DFT results

- chalcopyrite NaPN2(001): DFT-r2SCAN surface energy σ 1.9 J m-2
- YMn2Ge2 in I4/mmm, (112) surface: DFT-r2SCAN surface energy σ 1.2 J m-2
- Ir1 Ru1(10-10) in P-6m2, no. 187: DFT-r2SCAN surface energy σ 3.0 J m-2
- PbMgO3 in R3c, (11-26) surface: DFT-r2SCAN (remark: may be polar) surface energy σ 1.4 J m-2
- O7 Se1 Te2(110) in Pmn21, no. 31: DFT-r2SCAN surface energy σ 0.3 J m-2
- L12 Fe3Ga(100) in Pm-3m, no. 221: DFT-r2SCAN surface energy σ 2.2 J m-2
- Co1 Cu1 La3(100) in P-1, no. 2, non-spin-polarized: DFT-r2SCAN surface energy σ 0.8 J m-2
- F2 Hg3 Se2(211) in I213, no. 199: r2SCAN+rVV10 (remark: may be polar) surface energy σ 0.5 J m-2
- FeCo3Ge in Cmcm, (151) surface: DFT-r2SCAN surface energy σ 2.0 J m-2
- Fe1 O4 U1(111) in Pbcn, no. 60: DFT-r2SCAN surface energy σ 1.0 J m-2
- Bi1 In1 S2(101) in P21/m, no. 11: DFT-r2SCAN surface energy σ 0.4 J m-2
- Ag2 B2 S1 Te3(101) in C2, no. 5: DFT-r2SCAN (remark: perhaps lowered by a distortion) surface energy σ 0.2 J m-2
- Mo3Ir in Pm-3n, (110) surface: DFT-r2SCAN surface energy σ 3.0 J m-2
- ThWB4 in Cmmm, (221) surface: DFT-r2SCAN surface energy σ 2.3 J m-2
- PdCu3Au4 in P4/mmm, (110) surface: DFT-r2SCAN surface energy σ 1.3 J m-2
- Bi1 Fe1 O3(100) in P4mm, no. 99: r2SCAN+U surface energy σ 1.0 J m-2
- Ba1 N2 Th1(10-17) in R-3m, no. 166: DFT-r2SCAN surface energy σ 0.6 J m-2
- Ti2Sn3 in Cmce, (010) surface: DFT-r2SCAN surface energy σ 1.1 J m-2
- Hf5Si3 in P63/mcm, (0001) surface: DFT-r2SCAN surface energy σ 2.0 J m-2
- AgFe(SeO4)2 in C2/m, (001) surface: r2SCAN+U (remark: may be polar) surface energy σ 0.8 J m-2
- Mo7 Ta1(114) in Immm, no. 71: DFT-r2SCAN surface energy σ 3.0 J m-2
- Cu1 Sb3 Zr5(0001) in P63/mcm, no. 193: DFT-r2SCAN surface energy σ 1.5 J m-2
- AuBe5-type ZrNi5 in F-43m, (311) surface: DFT-r2SCAN surface energy σ 2.4 J m-2
- ScCo4Ge6 in I-42m, (100) surface, no spin: DFT-r2SCAN surface energy σ 1.3 J m-2
- Ge3 La1 V1(30-31) in P63/mmc, no. 194: DFT-r2SCAN surface energy σ 1.3 J m-2
- Ge1 In2 N4 Zn1(101) in I-42m, no. 121: DFT-r2SCAN surface energy σ 1.9 J m-2
- cubic Rb2Se(331): DFT-r2SCAN surface energy σ 0.2 J m-2
- Al1 Ni2 Th1(0001) in P63/mmc, no. 194, non-spin-polarized: DFT-r2SCAN surface energy σ 1.6 J m-2
- K2TeS4 in C2/m, (100) surface: r2SCAN+rVV10 surface energy σ 0.3 J m-2
- Fe6 Ge5(20-1) in C2/m, no. 12: DFT-r2SCAN surface energy σ 1.2 J m-2
- Y3ZnIn2 in P4/mmm, (110) surface: DFT-PBEsol surface energy σ 1.1 J m-2
- Si1 Y3(101) in Pnma, no. 62: DFT-r2SCAN surface energy σ 1.2 J m-2